PBEsol + Boltzmann transport with a constant mean free path predicts that LaMgSi2 [I41/amd, No. 141] (geometry optimized at the r²SCAN level) (remark: not checked against measurements) has a three-axis average of the transverse orbital MR at a field-mean free path product of 100 T nm of 3.8 %, a three-axis average of the transverse orbital MR at a field-mean free path product of 1000 T nm of 73 %, a three-axis-averaged longitudinal orbital magnetoresistance at Bλ = 100 T·nm of 1.5 % and a three-axis-averaged longitudinal orbital magnetoresistance at Bλ = 1000 T·nm of 18 %.